Simulation summary

Q: What does HSE06 hybrid DFT give for the (F_C–N_C) defect complex in 4H-silicon carbide (lowest-energy structure taken separately for each charge) (remark: it may have changed its form; not checked against measurements)?
A: The change in defect formation energy at -1% strain under uniaxial stress along [100] for charge state -1, most favorable orientation, Fermi level at the VBM is -216 meV.

Task: estimate the HSE06 hybrid DFT result for the Ga_N defect in hexagonal gallium nitride (lowest-energy structure taken separately for each charge) (remark: it may have changed its form; not checked against measurements).
Answer: change in defect formation energy at -1% strain under uniaxial stress along [100] for charge state -1, most favorable orientation, Fermi level at the VBM 0 meV